Calculated properties

Within DFT (r2SCAN), Al5As3Se3 (Pmm2) (evaluated at temperature T = 600 K) is found to have an a-axis phonon thermal conductivity κph of 11 W/(m K), a κL along b of 4.4 W/(m K) and a κph ∥ c of 6.2 W/(m K).

SrMg2P2 (P-3m1) (evaluated at temperature T = 300 K) was studied in DFT (r2SCAN), where its lattice contribution to the thermal conductivity equals 7.4 W/(m K), its isotopically pure lattice thermal conductivity equals 7.6 W/(m K), its lattice thermal conductivity at a grain size of 100 nm equals 4.5 W/(m K), its thermal diffusivity of the lattice equals 4.6 mm²/s, its CV equals 1.61 MJ/(m³ K) and its heat-capacity-weighted anharmonic linewidth (% of frequency) equals 1.1.